Simulation summary

Task: estimate the HSE06 hybrid DFT result for the V_Te–V_Te pair in CdTe (in its lowest form at each charge) (remark: not checked against measurements).
Answer: P_min (q = 0), lowest principal value of the elastic dipole tensor P_ij (P > 0 for expansion) -11.0 eV, second-largest principal component of the elastic dipole tensor for charge state 0 (positive if the defect expands the lattice) -7.3 eV and largest principal value of the elastic dipole tensor in charge state 0 (positive for lattice expansion) -4.8 eV

Task: estimate the r2SCAN meta-GGA result for the Ge_Al–V_N pair in AlN (net spin 1 μB at charge -1 and 0 μB at charge -2, in a metastable form at charge -1) (remark: one charge is never the lowest (negative U); from an extrapolated curve; such barriers missed their lab check, and real ones can be far lower).
Answer: classical hole capture barrier at charge -2 from the configuration coordinate diagram 2.27 eV

Q: What does r2SCAN meta-GGA give for In at the coincidence interface of Rh(111) with β-Si3N4(0001) (substituting on the most compressed Rh site, one solute atom per 1.56 nm², matched at 25:3 surface cells, rotated by 30°, Si3N4 strained by 2% and 2%) (remark: not checked against measurements; an idealized interface, with no sites tried inside the Si3N4)?
A: The energy of the segregated solute minus that of the solute on a substitutional site in bulk Rh is 0.42 eV.

Q: What does r2SCAN meta-GGA give for an In atom (bonded to 5 O; 3.89 Å from the defect) at an O vacancy with one H 2.5 Å away (charge -1; as H on metal; the missing O was bonded to 3 In and 1 Zn; the metals nearest to the vacant site are In at 1.6 Å, In at 1.8 Å, Zn at 2.7 Å, In at 2.7 Å and In at 3.3 Å) in amorphous In-Ga-Zn oxide (In:Ga:Zn = 5:1:3) (remark: not checked against measurements; a learned potential made the glass; metals trap two of the electrons, and in HSE06 such forms are almost never as stable as charge +1; without the cell's charged background, about 0.2 eV higher per unit of positive charge; with the core hole its sign may differ)?
A: The initial-state In 1s core-level binding energy shift relative to the In average in the defect-free film is 0.34 eV and the ΔE_B(In 1s, initial state) with respect to the same site in the defect-free cell is -0.07 eV.

Task: estimate the r2SCAN+rVV10 result for a Cl atom (bonded to 2 Hf of the surface; Cl-surface Hf 2.51 to 2.79 Å) of reacted Si2Cl6 (split into Cl4Si2 (on O) and 2 × Cl (on Hf)) on bare monoclinic HfO2(001) (coverage 0.95 per nm²) (remark: the surface is metastable, as it has a lower form; other products may be lower).
Answer: vertical offset Δz from the highest non-H atom of the pre-adsorption surface 0.2 Å

Q: What does r2SCAN+rVV10 give for the band of the N-C stretch of CH3 bonded to N (one mode per cell) at the reacting site after the step NMe2* → NMe* + CH3* (earlier: NMe2 is adsorbed alone) on clean Mo(110) (1.1 nm² cell) (remark: the product may have lower forms)?
A: The mean bond distance of the stretching bonds is 1.463 Å and the longitudinal Cartesian force constant between the bonded atoms is 18.7 eV/Å².

Q: What does HSE06 on r2SCAN geometries give for an O atom (bonded to 1 Ga and 2 Zn; 3.33 Å from the defect) at an O vacancy (charge 0; the missing O was bonded to 3 Ga; nearest metals Ga at 1.5 Å, Ga at 1.9 Å, Ga at 2.1 Å, Zn at 3.2 Å and Zn at 3.6 Å) in Ga-Zn-O in the amorphous phase (Ga:Zn at. ratio 1:1) (remark: such values missed their lab check; a learned potential made the glass; includes a lasting rearrangement of the glass)?
A: The oxygen-17 quadrupolar coupling C_Q is 4.52 MHz.

Task: estimate the r2SCAN meta-GGA result for interstitially incorporated Ga in amorphous Ru46W28N26 (relaxed from the largest voids, mean over sites) (remark: this method missed its lab check; a learned potential made the glass; the glass settled further at some sites; single hops understate the barrier to diffusion).
Answer: activation energy of the lowest-barrier elementary jump 1.37 eV